Ga2ZnSc3 [No. 123]; PET-OMat-S (machine-learned potential); volume per atom: 18.9 Å³/atom
TaWRe2P4 [Fmm2]; PET-OMat-S (machine-learned potential) (remark: without LO-TO splitting); highest phonon wavenumber at q = 0 (without LO–TO splitting): 431 1/cm
BaSrSeTe [No. 160]; PBEsol; lowest zone-center optical phonon frequency (negative if imaginary): 81.13 1/cm
Pb3ZrSr4O12 [No. 2]; SevenNet-0 (machine-learned potential); VRH shear modulus G: 52.32 GPa; Hill Young's modulus E_H: 135.7 GPa; frequency of the highest optical mode at Γ in the computed cell: 646.7 1/cm; formation energy referenced to the Pnma phases of SrZrO3 and SrPbO3: 4.610 meV atom⁻¹; Poisson's ratio (Voigt–Reuss–Hill average): 0.297; isotropic aggregate V_P: 5.123 km s⁻¹